Crystal  Symmetry  Case  Functional  Remark  Result
vacuum-separated ZrO$_{2}$ (101) slab containing 4 cation planes and constructed from the non-centrosymmetric orthorhombic structure (space group Pca2_1)  -  P along [001], double-sided H$_{2}$O adsorption (3 per face) with 1 H⁺ removed at P+ and re-adsorbed at P−, all per 37 Å² cell  HSE06 on r2SCAN+rVV10 geometries  not checked against measurements; sensitive to the arrangement of H  vacuum level at the polarization's positive face minus that at its negative face -0.33 eV; change in ionisation energy from the bare film (from the bulk band edge, mean of both faces) -0.59 eV
Co(PF$_{3}$)$_{3}$* on Co/Si-terminated CoSi(100)  -  -  rev-vdW-DF2  some starts fell apart, so it may be short-lived  net Bader charge on the adsorbate -0.66 e; work function change on adsorption (one adsorbate per 1.56 nm²) 0.59 eV; highest harmonic wavenumber of the adsorbate 841 cm-1
AuAl$_{2}$  Fm$\bar{3}$m, no. 225  -  PBEsol + defect scattering theory  not checked against measurements; this defect holds the excess only above a site fraction of about 3e-09 at 400 °C; spin-orbit coupling would change it  residual resistivity per at.% of excess Au (dilute limit, with Au on Al's site as the compensating defect) 4.62 μΩ cm
L12 ZrIr$_{3}$  -  DFT-r2SCAN optimised crystal structure  r2SCAN + Boltzmann transport with a constant mean free path  not checked against measurements  transverse orbital magnetoresistance Δρ/ρ (averaged over three axes, with field times mean free path at 100 T nm) 0.70 %; transverse orbital magnetoresistance Δρ/ρ (averaged over three axes, with field times mean free path at 1000 T nm) 26 %; longitudinal orbital magnetoresistance Δρ/ρ (averaged over three axes, with field times mean free path at 100 T nm) 0.34 %; longitudinal orbital magnetoresistance Δρ/ρ (averaged over three axes, with field times mean free path at 1000 T nm) 6.7 %